{"formula": "O₂Pb(100)", "sg": "No. 12", "case": "film 7.8 angstroms in thickness", "xc": "optB86b-vdW", "E_vac − E_VBM [eV]": 7.80}
{"formula": "RbTlI2", "sg": "R-3m", "case": "(10-10) surface, 8.7 Å film", "xc": "HLE16", "E_vac − E_VBM [eV]": 6.21}
{"formula": "BiCuSeTe", "sg": "No. 166", "case": "isolated sheet, layer number N = 1", "xc": "r2SCAN+D3(BJ)", "E_vac − E_VBM [eV]": 5.11}
{"formula": "CdCl2-type Cl₂Co", "sg": "No. 166", "case": "isolated sheet, 3 ML", "xc": "rev-vdW-DF2", "E_vac − E_VBM [eV]": 6.39}
{"formula": "Zn3SSeTe", "sg": "Imm2", "case": "(100) surface, 4.0 Å film", "xc": "HSE06@PBE", "E_vac − E_VBM [eV]": 5.81}
{"formula": "BSe", "case": "Al substituting for B in a sheet, 1 in 32", "xc": "HSE06", "E_vac − E_VBM [eV]": 6.11}
{"formula": "MgPb3S2Se2", "sg": "R3m", "case": "(11-20) surface, 10.3 Å film", "xc": "HSE06", "E_vac − E_VBM [eV]": 4.88}
{"formula": "Al4N2PAs", "sg": "P3m1", "case": "(11-20) surface, 8.8 Å film", "xc": "r2SCAN", "E_vac − E_VBM [eV]": 5.04}